DFT results

Within GGA-PBEsol, Mg1 N2 Si1 (#166) is found to have an E − E(Pna21) of 214.5 meV/atom.
ZnGeN2 (P21/c) was studied in GGA-PBEsol, where its E − E(Pna21) equals 91.59 meV/atom.
Within non-SCC DFTB (tight binding), stishovite (SiO2) is found to have an E − E(Pna21) of 162.5 meV/atom.